C₁₇H₁₂O₄ in P-1 by r2SCAN+rVV10 shifted to the HSE06 gap -> onset of direct absorption at 1 per μm 3.54 eV, calculated onset above band gap 0.07 eV, onset of direct absorption at 10 per μm 3.57 eV, direct absorption at 589 nm 0.00 per μm, efficiency of an ideal solar cell 0.5 μm thick by direct absorption 1.1 %
C4H8ClF2NO2 in P21/c by r2SCAN+rVV10 shifted to the HSE06 gap -> onset of direct absorption at 1 per μm 6.31 eV, calculated onset above band gap 0.09 eV, onset of direct absorption at 10 per μm 7.90 eV, direct absorption at 589 nm 0.00 per μm, efficiency of an ideal solar cell 0.5 μm thick by direct absorption 0.0 %
ReThRbN₄ in P2₁/m by r2SCAN shifted to the HSE06 gap -> onset of direct absorption at 1 per μm 3.59 eV, calculated onset above band gap 0.18 eV, onset of direct absorption at 10 per μm 3.74 eV, direct absorption at 589 nm 0.00 per μm, efficiency of an ideal solar cell 0.5 μm thick by direct absorption 0.9 %
CdKRbCl₄ in I4mm by r2SCAN+rVV10 shifted to the HSE06 gap -> onset of direct absorption at 1 per μm 5.11 eV, calculated onset above band gap 0.49 eV, onset of direct absorption at 10 per μm 5.71 eV, direct absorption at 589 nm 0.00 per μm, efficiency of an ideal solar cell 0.5 μm thick by direct absorption 0.0 %
Ga₄MnHgS₈ in P-4 by r2SCAN shifted to the HSE06 gap -> onset of direct absorption at 1 per μm 3.08 eV, calculated onset above band gap 0.14 eV, onset of direct absorption at 10 per μm 3.75 eV, direct absorption at 589 nm 0.00 per μm, efficiency of an ideal solar cell 0.5 μm thick by direct absorption 3.9 %
U₂RaO₇ in I4₁/amd by r2SCAN shifted to the HSE06 gap -> onset of direct absorption at 1 per μm 4.28 eV, calculated onset above band gap 0.22 eV, onset of direct absorption at 10 per μm 4.44 eV, direct absorption at 589 nm 0.00 per μm, efficiency of an ideal solar cell 0.5 μm thick by direct absorption 0.0 %
Tl₂KCsI₄ in P2/m by r2SCAN shifted to the HSE06 gap + spin-orbit coupling -> onset of direct absorption at 1 per μm 3.44 eV, calculated onset above band gap 0.19 eV, onset of direct absorption at 10 per μm 3.90 eV, direct absorption at 589 nm 0.00 per μm, efficiency of an ideal solar cell 0.5 μm thick by direct absorption 1.7 %
AlLiNaF₅ in C2/c by r2SCAN shifted to the HSE06 gap -> onset of direct absorption at 1 per μm 9.85 eV, calculated onset above band gap 0.43 eV, onset of direct absorption at 10 per μm 10.30 eV, direct absorption at 589 nm 0.00 per μm, efficiency of an ideal solar cell 0.5 μm thick by direct absorption 0.0 %
TmRbO₂ in R-3m by r2SCAN shifted to the HSE06 gap (remark: 4f levels left out) -> onset of direct absorption at 1 per μm 5.39 eV, calculated onset above band gap 0.23 eV, onset of direct absorption at 10 per μm 5.68 eV, direct absorption at 589 nm 0.00 per μm, efficiency of an ideal solar cell 0.5 μm thick by direct absorption 0.0 %
ScCdIO₆ in P-31c by r2SCAN shifted to the HSE06 gap -> onset of direct absorption at 1 per μm 4.22 eV, calculated onset above band gap 0.56 eV, onset of direct absorption at 10 per μm 4.98 eV, direct absorption at 589 nm 0.00 per μm, efficiency of an ideal solar cell 0.5 μm thick by direct absorption 0.0 %
Tl5Hg2I4Br5 in I4/mcm by r2SCAN+rVV10 shifted to the HSE06 gap -> onset of direct absorption at 1 per μm 2.93 eV, calculated onset above band gap 0.13 eV, onset of direct absorption at 10 per μm 3.05 eV, direct absorption at 589 nm 0.00 per μm, efficiency of an ideal solar cell 0.5 μm thick by direct absorption 5.3 %
Al₄SrBaO₈ in P-31m by r2SCAN shifted to the HSE06 gap -> onset of direct absorption at 1 per μm 6.79 eV, calculated onset above band gap 0.60 eV, onset of direct absorption at 10 per μm 7.37 eV, direct absorption at 589 nm 0.00 per μm, efficiency of an ideal solar cell 0.5 μm thick by direct absorption 0.0 %
TiS₂O₈ in R3 by r2SCAN shifted to the HSE06 gap -> onset of direct absorption at 1 per μm 3.99 eV, calculated onset above band gap 0.02 eV, onset of direct absorption at 10 per μm 4.05 eV, direct absorption at 589 nm 0.00 per μm, efficiency of an ideal solar cell 0.5 μm thick by direct absorption 0.0 %
C₁₆H₁₈ClNO in P-1 by r2SCAN+rVV10 shifted to the HSE06 gap -> onset of direct absorption at 1 per μm 3.95 eV, calculated onset above band gap 0.03 eV, onset of direct absorption at 10 per μm 4.39 eV, direct absorption at 589 nm 0.00 per μm, efficiency of an ideal solar cell 0.5 μm thick by direct absorption 0.0 %
alpha-titanium phosphate (Ti(HPO₄)₂·H₂O) by r2SCAN+rVV10 shifted to the HSE06 gap -> onset of direct absorption at 1 per μm 4.97 eV, calculated onset above band gap 0.04 eV, onset of direct absorption at 10 per μm 5.09 eV, direct absorption at 589 nm 0.00 per μm, efficiency of an ideal solar cell 0.5 μm thick by direct absorption 0.0 %
TlHCl₄ in C2/c by r2SCAN+rVV10 shifted to the HSE06 gap -> onset of direct absorption at 1 per μm 3.62 eV, calculated onset above band gap 0.18 eV, onset of direct absorption at 10 per μm 3.90 eV, direct absorption at 589 nm 0.00 per μm, efficiency of an ideal solar cell 0.5 μm thick by direct absorption 0.8 %
C₄H₁₄Cl₂NO₈Sm in P2₁ by r2SCAN+rVV10 shifted to the HSE06 gap (remark: 4f levels left out) -> onset of direct absorption at 1 per μm 6.56 eV, calculated onset above band gap 0.07 eV, onset of direct absorption at 10 per μm 7.03 eV, direct absorption at 589 nm 0.00 per μm, efficiency of an ideal solar cell 0.5 μm thick by direct absorption 0.0 %
CeLaLi₂F₈ in I-4 by r2SCAN+U shifted to the HSE06 gap -> onset of direct absorption at 1 per μm 5.96 eV, calculated onset above band gap 1.09 eV, onset of direct absorption at 10 per μm 10.30 eV, direct absorption at 589 nm 0.00 per μm, efficiency of an ideal solar cell 0.5 μm thick by direct absorption 0.0 %
KNF₅ in C2/m by r2SCAN+rVV10 shifted to the HSE06 gap -> onset of direct absorption at 1 per μm 4.46 eV, calculated onset above band gap 0.06 eV, onset of direct absorption at 10 per μm 4.68 eV, direct absorption at 589 nm 0.00 per μm, efficiency of an ideal solar cell 0.5 μm thick by direct absorption 0.0 %
MnP₄O₁₁ in P2₁/c by r2SCAN+U shifted to the HSE06 gap -> onset of direct absorption at 1 per μm 6.53 eV, calculated onset above band gap 0.95 eV, onset of direct absorption at 10 per μm 8.53 eV, direct absorption at 589 nm 0.00 per μm, efficiency of an ideal solar cell 0.5 μm thick by direct absorption 0.0 %
Sm(HCO2)3 in R3m by r2SCAN shifted to the HSE06 gap (remark: 4f levels left out) -> onset of direct absorption at 1 per μm 6.18 eV, calculated onset above band gap 0.21 eV, onset of direct absorption at 10 per μm 7.04 eV, direct absorption at 589 nm 0.00 per μm, efficiency of an ideal solar cell 0.5 μm thick by direct absorption 0.0 %
C₄H₁₄GaN in Pnma by r2SCAN+rVV10 shifted to the HSE06 gap -> onset of direct absorption at 1 per μm 6.76 eV, calculated onset above band gap 0.12 eV, onset of direct absorption at 10 per μm 6.95 eV, direct absorption at 589 nm 0.00 per μm, efficiency of an ideal solar cell 0.5 μm thick by direct absorption 0.0 %
SmNa₃Br₆ in R-3 by r2SCAN+rVV10 shifted to the HSE06 gap (remark: 4f levels left out) -> onset of direct absorption at 1 per μm 5.70 eV, calculated onset above band gap 0.12 eV, onset of direct absorption at 10 per μm 5.74 eV, direct absorption at 589 nm 0.00 per μm, efficiency of an ideal solar cell 0.5 μm thick by direct absorption 0.0 %
alpha-SrBr₂ by r2SCAN+rVV10 shifted to the HSE06 gap -> onset of direct absorption at 1 per μm 5.74 eV, calculated onset above band gap 0.17 eV, onset of direct absorption at 10 per μm 6.28 eV, direct absorption at 589 nm 0.00 per μm, efficiency of an ideal solar cell 0.5 μm thick by direct absorption 0.0 %
PtPbH₂F₈ in C2/m by r2SCAN+rVV10 shifted to the HSE06 gap -> onset of direct absorption at 1 per μm 4.75 eV, calculated onset above band gap 0.68 eV, onset of direct absorption at 10 per μm 7.01 eV, direct absorption at 589 nm 0.00 per μm, efficiency of an ideal solar cell 0.5 μm thick by direct absorption 0.0 %
CaTeO4 in P21/c by r2SCAN shifted to the HSE06 gap -> onset of direct absorption at 1 per μm 3.84 eV, calculated onset above band gap 0.34 eV, onset of direct absorption at 10 per μm 4.99 eV, direct absorption at 589 nm 0.00 per μm, efficiency of an ideal solar cell 0.5 μm thick by direct absorption 0.3 %
K3PrSb2O6 in P-3m1 by r2SCAN shifted to the HSE06 gap (remark: 4f levels left out) -> onset of direct absorption at 1 per μm 4.37 eV, calculated onset above band gap 0.42 eV, onset of direct absorption at 10 per μm 4.47 eV, direct absorption at 589 nm 0.00 per μm, efficiency of an ideal solar cell 0.5 μm thick by direct absorption 0.0 %
C₁₄H₈O₃ in P2₁2₁2 by r2SCAN+rVV10 shifted to the HSE06 gap -> onset of direct absorption at 1 per μm 3.99 eV, calculated onset above band gap 0.12 eV, onset of direct absorption at 10 per μm 4.24 eV, direct absorption at 589 nm 0.00 per μm, efficiency of an ideal solar cell 0.5 μm thick by direct absorption 0.0 %
C₁₄H₂₀N₂NaO₂P in Cc by r2SCAN+rVV10 shifted to the HSE06 gap -> onset of direct absorption at 1 per μm 3.85 eV, calculated onset above band gap 0.00 eV, onset of direct absorption at 10 per μm 3.86 eV, direct absorption at 589 nm 0.00 per μm, efficiency of an ideal solar cell 0.5 μm thick by direct absorption 0.2 %
Ba3Sn2VO9 in C2/m by r2SCAN+U shifted to the HSE06 gap -> onset of direct absorption at 1 per μm 4.16 eV, calculated onset above band gap 1.28 eV, onset of direct absorption at 10 per μm 4.38 eV, direct absorption at 589 nm 0.00 per μm, efficiency of an ideal solar cell 0.5 μm thick by direct absorption 0.5 %
RbLiN₂O₆ in C2/c by r2SCAN shifted to the HSE06 gap -> onset of direct absorption at 1 per μm 5.54 eV, calculated onset above band gap 0.21 eV, onset of direct absorption at 10 per μm 6.63 eV, direct absorption at 589 nm 0.00 per μm, efficiency of an ideal solar cell 0.5 μm thick by direct absorption 0.0 %
P₄O₃S₆ in P2₁/m by r2SCAN+rVV10 shifted to the HSE06 gap -> onset of direct absorption at 1 per μm 4.31 eV, calculated onset above band gap 0.18 eV, onset of direct absorption at 10 per μm 4.50 eV, direct absorption at 589 nm 0.00 per μm, efficiency of an ideal solar cell 0.5 μm thick by direct absorption 0.0 %